Simulation summary

compound	space group	case	functional	remark	result
gas-phase reaction AsMe2Ph → AsMe2 + Ph	-	-	a collision-limit estimate on CCSD(T)//PBE0-D3(BJ)	not checked against measurements	common logarithm of an upper bound on the high-pressure-limit rate constant in s⁻¹ at 200 °C -15.7; common logarithm of an upper bound on the high-pressure-limit rate constant in s⁻¹ at 300 °C -9.6; common logarithm of an upper bound on the high-pressure-limit rate constant in s⁻¹ at 400 °C -5.3
Si dangling bond backed by two C and one N near the nitrided SiO2/4H-SiC(11-20) interface	-	0.6 Å into the 4H-SiC from interface 1, total charge 0, reaction: Si• + H2 → Si-H + H	RPBE	one path at one site in one model; the same calculation in HSE06 missed its lab check	energy of reaction (final minus initial state) 0.67 eV
gas-phase formation of IrF5I and HF from IrF6 and HI by protonolysis	-	-	PW6B95-D3(BJ)//ωB97X-D3(BJ)	the same calculation in ωB97M-V missed its lab check on activation energies; strong spin-orbit coupling is left out	transition-state enthalpy at 298 K (relative to the separated reactants, quartet path, step 2 of 2) -2.3 kJ/mol
H2S on the (0001) face of β-Si3N4 with surface densities of 6.0 nm⁻² Cl and 6.0 nm⁻² NH	-	associative (non-dissociative) adsorption at 0.67 nm⁻²	CCSD(T)-corrected RPA+rSE//r²SCAN+rVV10	not checked against measurements	E_ads (negative for stable adsorption) -0.16 eV
thermal ALD sequence Ru(C6H6)(tmm)–purge–N2H4–purge for Ru growth on Ru(0001)	-	doses: 10 Pa for 2 s then 100 Pa for 10 s, with 5 s purges, tmm: trimethylenemethane	a mean-field microkinetic model on optB88-vdW//rev-vdW-DF2 (worse than guessing on published processes)	this model missed its lab check; the model has no sink for the precursor's carbon, so any that stays limits growth	bottom of the ALD process temperature window, scan of 50–400 °C 325 °C
N_O in low-density a-InGaZnO4 (4.75 g/cm³)	-	total charge 0, r(N–Ga) = 1.90 Å, r(N–In) = 2.08 Å and 2.13 Å	r2SCAN	a learned potential made the glass	AIM charge q(N) of that atom -1.12 e
the gas-phase dissociative ionization e⁻ + MoBr(CO)2 → Mo(CO)2⁺ + Br + 2 e⁻	-	-	PBE0-D3(BJ)//ωB97X-D3(BJ)	not checked against measurements; a ground state's spin is unsure	E_th (thermochemical, 0 K) 10.82 eV
clean TiN(100) surface	-	reaction [C4H9O3P]H* + MoO2Cl2 → [C4H9O3P]MoOCl2(OH)* at a full inhibitor layer of butylphosphonic acid (bound by BuPO3H2 → PC4H10O3* + ½ H2; 5.6 per nm²), cell footprint 1.78 nm²	rev-vdW-DF2//r²SCAN+rVV10	not checked against measurements	reaction energy from the separated reactants to the adsorbed products 2.45 eV
alpha-quartz SiO2(0001) bearing 9.7 geminal silanol groups per square nanometer	-	C atom (in C12H31N4W; bonded to 3 H and C; one of 6 alike) of reacted W(NtBu)2(NMe2)2 (turned into C12H31N4W (with H from the slab, on O)), surface coverage 0.70 nm⁻²	r²SCAN+rVV10	other products may be lower	r(C-H) 1.09 Å; d_C-C 1.54 Å; Δz above the uppermost heavy atom of the adsorbate-free surface 5.9 Å
dissociation of Al(CH3CH(CH2)CH3)2Cl* into Al(CH3CH(CH2)CH3)2* and Cl* on Al/Rh-terminated RhAl(110)	-	-	rev-vdW-DF2	-	Al-Cl bond length in the transition state (breaking bond) 3.22 Å; imaginary frequency of the transition state (magnitude, rigid slab) 13 cm^-1; net Bader charge of the adsorbate at the transition state -0.08 e; change in forward activation energy on including zero-point energy 0.02 eV
elementary step *Si3H8 + *Cl → *SiH3SiH2SiH2 + *HCl on the Si-terminated (011) surface of PtSi (b < a < c setting)	-	-	rev-vdW-DF2	-	Si-H bond length in the transition state (breaking bond) 1.98 Å; length of the forming H-Cl bond in the transition state 1.59 Å; imaginary frequency of the transition state (magnitude, rigid slab) 928 cm^-1; net Bader charge of the adsorbate at the transition state -0.25 e; change in forward activation energy on including zero-point energy -0.11 eV
the aqueous cleavage of the Al-O bond of [Al(OH)3-OSi(OH)3]⁻ (a cluster model of a silicate of Al) by HCl	-	3 further explicit waters, etchant at 1 mol/L, its parts already together, a path on which the metal first binds the new group	PBE0-D3(BJ)/SMD//B3LYP-D4	this method missed its lab check; includes the metal's uptake of water; the metal may hold too few waters; forms with a further bridge, which can be much lower, were left out	G(reactant complex) − G(separated reactants) at 25 °C -38.7 kJ/mol; Gibbs energy of activation for TS1 measured from the separated reactants (Al-Cl formation and H transfer, 25 °C) 14.6 kJ/mol; relative Gibbs energy ΔG of the intermediate (bond uncleaved, incoming non-water group bound to the metal, 25 °C, separated reactants as zero) 4.3 kJ/mol; ΔG‡(TS2) with respect to the separated reactants for Al–O bond scission at 25 °C 15.7 kJ/mol; G_rel of the product complex (25 °C, reference: infinitely separated reactants) -5.0 kJ/mol
layer of CH3CH(CH3)O adsorbed on the silicon-terminated (021) face of C49-TiSi2 (indexed with a < c < b)	-	1.36 nm² of surface per periodic cell	r²SCAN+rVV10//rev-vdW-DF2	not checked against measurements	mean formation energy per adsorbate at 5.2 per nm², referenced to CH4(g), H2O(g) and H2(g) 1.23 eV; mean formation energy per adsorbate at 5.9 per nm², referenced to CH4(g), H2O(g) and H2(g) 1.44 eV
ordered Hf0.5Zr0.5O2	P-1	interstitial F, atomically ordered alloy	DD-RSH-CAM	-	shortest F–Zr separation, defect charge -1 2.16 Å
bare Mo(110)	-	ordered monolayer of the phosphonic acid C4H11O3P (R-PO(OH)2 → RPO3H* + ½ H2, R = butyl)	optB88-vdW on rev-vdW-DF2 geometries	not checked against measurements; a small difference, which magnifies errors	reaction energy ΔE_r per molecule inserted into the monolayer (from 3.58 to 4.09 molecules/nm², negative if downhill) -3.3 eV; reaction energy ΔE_r per molecule inserted into the monolayer (from 4.09 to 4.77 molecules/nm², negative if downhill) -4.1 eV
bare Ru(0001) versus methylated amorphous SiO2 (a model of SiOCH), with 2.8 Si-CH3 and 1.4 OH per nm²	-	initial uptake of bis(acetylacetonato)dicarbonylruthenium after the inhibitor aniline (100 Pa; a full layer wherever it stays), under 10 Pa of precursor	transition-state theory on r²SCAN+rVV10 (no better than guessing on published processes)	this method missed its lab check on sticking probabilities; first steps on ideal surfaces, not a film's selectivity; one patch of a glass that a learned potential made; the slab may have a lower form; this approach missed its lab check on selectivity; uptake on Ru(0001) may be too high; uptake on SiOCH is rough	log10 of the Ru(0001)/SiOCH uptake rate ratio at 250 °C 10.6; log10 of the Ru(0001)/SiOCH uptake rate ratio at 350 °C 10.0